Calculated properties

[r²SCAN+rVV10] (0001)-oriented wurtzite AlN between short-circuited carbon-terminated TaC(111) electrodes, 8 cation layers, rock-salt TaC strained to match the film, abrupt interfaces, single domain, layers numbered along the polarization direction (remark: not checked against measurements): out-of-plane polar cation–anion displacement in cation layer 1 = 0.57 Å, out-of-plane polar cation–anion displacement in cation layer 2 = 0.62 Å, out-of-plane polar cation–anion displacement in cation layer 3 = 0.61 Å, out-of-plane polar cation–anion displacement in cation layer 4 = 0.61 Å, out-of-plane polar cation–anion displacement in cation layer 5 = 0.61 Å, out-of-plane polar cation–anion displacement in cation layer 6 = 0.61 Å
[RPBE//r²SCAN+rVV10] Si(100)-(2×1):H, one H per surface dimer atom, reaction Si-H* + Si(OEt)4 → Si-Si(OEt)3* + EtOH (ligand exchange on a hydrogen-ended surface), cell cross-section 1.18 nm² parallel to the surface (remark: not checked against measurements; crowded by its periodic images; the saddle covers only part of the step): activation energy from the adsorbed state = 2.35 eV, apparent activation energy (TS relative to the separated reactants) = 2.73 eV, reverse activation barrier measured from the adsorbed final state = 1.16 eV, effective energy barrier including the desorption step (largest climb from any state to any later state) = 2.73 eV
[PBE0-D3(BJ)] gaseous SbH2(tBu): Sb-H bond distance, center to ligand = 1.713 Å, Sb-C bond distance, center to ligand = 2.198 Å, q(Sb) of the central atom, IAO = 0.37 e, Bader partial charge on the Sb centre = 0.95 e
[non-spin-polarized r²SCAN+rVV10//rev-vdW-DF2 in VASP] elementary step CH2C* + * → CHC* + H* on W(110) (remark: the same calculation in rev-vdW-DF2 missed its lab check; these minima needn't be the lowest): E_TS − E_min, with min the local minimum just before the transition state = 0.107 eV, reverse activation energy relative to the adjacent product-side local minimum = 1.374 eV
[r²SCAN on r²SCAN+rVV10 geometries] Y in place of Hf paired with a vacancy of O at the head-to-tail 90° domain wall on (011) in polar orthorhombic (Pca21) Hf0.5Zr0.5O2, a twin that exchanges b and c, by the operation (a,c,b), cations ordered in planes that alternate along a, charge +1, defect at (0, 0, 0) and (0.25, -0.25, -0.25) of the non-polar parent's cell, 3-fold O site, one defect per 75 Å² of wall, wall moving with oxygen staying in its cation tetrahedron (remark: not checked against measurements; the periodic cell distorts the wall's potential step; the wall slides freely from some places; only estimated from the clean wall's barrier; uncorrected for its images' field, which can attract the wall): ΔE_barrier for the DW to pass the defect, overall, easier direction = 0.640 eV, overall DW propagation barrier across the defect site (harder direction) = 0.640 eV
[r²SCAN on HSE06 geometries] monoclinic indium gallium zinc oxide (space group P2/m, no. 10), Os atom occupying a Ga lattice site, Ga and Zn ordered in rows, charge +3, spin 1, about Cs symmetry, nucleus: In with 6 O at 2.14 to 2.39 Å, 3.72 Å from the atom with the most spin: indium-115 quadrupole coupling constant eQV_zz/h = 227 MHz, site spin magnetisation (Voronoi-cell integration) = 0.004 electrons
[r²SCAN ΔSCF on HSE06 geometries] SiO2 on Si(110), O atom (bonded to 2 Si at 1.61 Å with an angle of 145°; 3.5 Å from the defect's centre; 5.0 Å into the amorphous SiO2 from the interface) at an O vacancy (charge 0; 3.4 Å into the amorphous SiO2 from the interface) in a stack (remark: atoms' shifts narrowly missed their lab check; one small model of the interface): O 1s BE shift vs. the same atom without the defect = -0.11 eV
[ωB97M-V/C-PCM//B3LYP-D4] the aqueous cleavage of the Si-N bond of Si(NH2)2(OH)-N(SiH3)2 (a cluster model of silicon nitride) by HF, 3 further explicit waters, etchant at 1 mol/L, associative path (remark: this method missed its lab check): Gibbs energy change ΔG for forming the prereaction complex from the separated reactants at 25 °C = 3.5 kJ/mol, ΔG‡(TS1) vs. separated reactants (Si–F formation, 25 °C) = 25.9 kJ/mol, Gibbs free energy of the first intermediate (adduct) relative to the separated reactants at 25 °C = -26.0 kJ/mol, relative Gibbs energy of TS2 (hydrogen transfer, 25 °C, separated reactants as zero) = 14.4 kJ/mol, Gibbs energy ΔG of the 2nd intermediate (addition complex) relative to the infinitely separated reactants at 25 °C = 17.9 kJ/mol, ΔG(25 °C) for separated reactants → TS3 (H transfer accompanying Si–O formation) = 23.5 kJ/mol
[DFT-PBEsol] Ba3Rh4Ge16 (space group I4/mmm), r2SCAN structure: mean Fermi velocity v_F = 4.19 ×10⁵ m/s
[r²SCAN molecular dynamics] pristine Cu(111) after an uptake of 18.2 H atoms nm⁻², recoil ejection of H from the surface, single recoil event of 2.491 eV, outermost H knocked outward at 0° to the surface normal, 3 H-Cu bonds to the substrate, 0.66 nm² supercell at 0 K: force on H at 2.55 fs (positive back toward the surface) = 1.75 eV/Å, force on H at 5.75 fs (positive back toward the surface) = 1.89 eV/Å, force on H at 10.77 fs (positive back toward the surface) = 0.56 eV/Å, force on H at 16.95 fs (positive back toward the surface) = 0.23 eV/Å
[rev-vdW-DF2] reaction Ru(PhEt)(chd)* → Ru(chd)* + PhEt* on Ru(0001) precovered with 1.3 PhEt per nm², 1.59 nm² cell, PhEt: ethylbenzene, chd: 1,3-cyclohexadiene (remark: this method missed its lab check on clean surfaces' barriers; the clean surface's value is doubtful; the saddle is mainly another motion than the bond's breaking): E_TS(covered) − E_TS(clean), both relative to the gas phase = 0.31 eV
[PBE0-D3(BJ) on r²SCAN+rVV10 geometries] a-Al2O3, reaction Al-O + H2O → Al-OH + H-O of one molecule with one Al-O bond, minimum over the sampled bonds of this type (remark: the same calculation in r2SCAN+rVV10 missed its lab check on reaction energies; a learned potential made the glass; the search is unsure in glasses with a metal; the attacked bond doesn't fully break; includes a lasting rearrangement of the glass): net reaction energy E_rxn (reference: molecule in vacuum and empty glass matrix, negative values favorable) = -1.01 eV
[LAK ΔSCF on r²SCAN geometries] amorphous SiO2 between W(110) electrodes with 1.8 more O per nm², O atom (bonded to 2 Si at 1.60 to 1.61 Å with an angle of 146°; 5.0 Å into the amorphous SiO2 from the electrode's outer plane) in a stack (remark: atoms' shifts narrowly missed their lab check; one small model of the interface; the stack has a lower, rebuilt form; the oxide's binding energies are probably too high): XPS binding energy of O 1s with respect to the Fermi level, calibrated to a single experimental line = 532.96 eV
[ωB97M-V/SMD//B3LYP-D4] the aqueous cleavage of the Ge-Ge bond of GeH2F-GeH3 (a cluster model of germanium) by OH⁻, 3 further explicit waters, etchant at 1 mol/L, associative path (remark: this method missed its lab check): Gibbs energy change ΔG for forming the prereaction complex from the separated reactants at 25 °C = 33.8 kJ/mol, Gibbs free energy of the first intermediate (adduct) relative to the separated reactants at 25 °C = -5.1 kJ/mol, Gibbs free energy change at 25 °C from the separated reactants to the second intermediate, with the bond broken and a new group bonded to the central atom = 56.2 kJ/mol, ΔG(TS3, H transfer) vs. separated reactants at 25 °C = 78.1 kJ/mol, ΔG of the product complex vs. separated reactants (25 °C) = -12.5 kJ/mol
[transition-state theory on ωB97M-V//r²SCAN+rVV10] OH-terminated amorphous SiO2 (4.1 OH nm⁻²), reaction O-[C3H9Si]* + Hf(OiPr)4 → O-Hf(OiPr)3* + [C3H9Si]OiPr (Hf(OiPr)4 = tetraisopropoxohafnium) at a full inhibitor layer of (dimethylamino)trimethylsilane (bound by SiMe3(NMe2) + H* → SiC3H9* + C2H7N; 2.8 per nm²), cell footprint 1.45 nm², gas pressure set to 10 Pa (remark: not checked against measurements; an unconfirmed saddle; one patch of a glass that a learned potential made; the slab has a lower form; with estimated vibrations): log10 of the surface reaction rate constant relative to the adsorbed state, k in s⁻¹, T = 250 °C = -8.0
[ωB97M-V//PBE0-D3(BJ)] gaseous MoO2Br2, 10 Pa diluted in 100 Pa N2 (remark: not checked against measurements): log10 of the equilibrium monomer fraction at 100 °C, per formula unit = 0.0, log10 of the equilibrium monomer fraction at 200 °C, per formula unit = 0.0, log10 of the equilibrium monomer fraction at 300 °C, per formula unit = 0.0, log10 of the equilibrium monomer fraction at 400 °C, per formula unit = 0.0